Simulation summary

r2SCAN with HSE06 band edges run on Yb3Si5 deposited on InP (100) (remark: this method failed a lab check: a barrier's change between two contacts on one III–V crystal; this method failed a lab check: a barrier's change between two nitrides or other such compounds on Si or Ge) finished: n-SBH = 0.322 eV, p-SBH = 1.01 eV
r2SCAN+rVV10 with HSE06 band edges run on P6/mmm ThNi2(0001) on R-3m Sr3P2O8(0001) (remark: this method failed a lab check: a barrier's change between two metals on one substrate) finished: n-SBH = 4.37 eV, p-SBH = 3.16 eV
r2SCAN+rVV10 with HSE06 band edges run on hexagonal Ti (0001) contact on orthorhombic Sb2S3 (101) (remark: this method failed a lab check: a barrier's change between two metals on one substrate) finished: n-SBH = 0.829 eV, p-SBH = 0.956 eV
r2SCAN+rVV10 with HSE06 band edges run on cubic NdSb (100) contact on cubic MgO (100) (remark: this method failed a lab check: a barrier's change between two metals on one substrate; 4f levels left out) finished: n-SBH = 3.46 eV, p-SBH = 3.24 eV
r2SCAN with HSE06 band edges run on YSi deposited on Ge (110) finished: n-SBH = 0.436 eV, p-SBH = 0.217 eV
r2SCAN+rVV10 with HSE06 band edges run on Rh (111) on LiF (110) finished: n-SBH = 6.27 eV
r2SCAN with HSE06 band edges run on ErSi deposited on Ge (110) (remark: 4f levels left out) finished: n-SBH = 0.435 eV, p-SBH = 0.218 eV
r2SCAN+rVV10 with HSE06 band edges run on cubic Nb (110) contact on tetragonal BaTiO3 (110) (remark: this method failed a lab check: a barrier's change between two metals on one substrate) finished: n-SBH = 0.0304 eV, p-SBH = 3.25 eV
r2SCAN with HSE06 band edges run on Bi deposited on AlGaAs2 (110) (remark: this method failed a lab check: a barrier's change between two contacts on one III–V crystal; this method failed a lab check: a barrier's change between two nitrides or other such compounds on Si or Ge) finished: n-SBH = 0.989 eV, p-SBH = 0.750 eV
r2SCAN+rVV10 with HSE06 band edges run on cubic Al (111) contact on rhombohedral Al2O3 (11-23), coincidence cell 2 (remark: this method failed a lab check: a barrier's change between two metals on one substrate) finished: n-SBH = 3.20 eV, p-SBH = 5.00 eV [observed: Al on Al2O3: Schottky barrier for electrons = 1.92 eV (film, higher-barrier interface of thin Al-Al2O3-Al sandwich, corrected for Schottky lowering, internal photoemission)]
r2SCAN with hybrid band edges run on 4H-SiC with an amorphous Al0.9Tm0.1O1.5 overlayer (remark: a learned potential made the glass; this method failed a lab check: barrier for electrons; 4f levels left out) finished: electron injection barrier = 0.943 eV
r2SCAN+rVV10 with HSE06 band edges run on hexagonal WN (10-12) contact on orthorhombic SrBi2Ta2O9 (100) (remark: this method failed a lab check: a barrier's change between two metals on one substrate) finished: n-SBH = 1.29 eV, p-SBH = 2.44 eV
r2SCAN+rVV10 with HSE06 band edges run on cubic HoAs (100) contact on monoclinic As2S3 (010) (remark: this method failed a lab check: a barrier's change between two metals on one substrate; 4f levels left out) finished: n-SBH = 0.676 eV, p-SBH = 2.03 eV
r2SCAN+rVV10 with HSE06 band edges run on tetragonal MoO2 (100) contact on tetragonal CuInS2 (103) (remark: this method failed a lab check: a barrier's change between two metals on one substrate) finished: n-SBH = 0.560 eV, p-SBH = 0.628 eV
r2SCAN+rVV10 with HSE06 band edges run on tetragonal TiAl3 (112) contact on orthorhombic YAlO3 (100), coincidence cell 2 (remark: this method failed a lab check: a barrier's change between two metals on one substrate) finished: n-SBH = 2.82 eV, p-SBH = 4.53 eV
r2SCAN+rVV10 with HSE06 band edges run on cubic Pd (100) contact on hexagonal InN (10-10), coincidence cell 3 (remark: this method failed a lab check: a barrier's change between two metals on one substrate) finished: n-SBH = -0.434 eV, p-SBH = 1.12 eV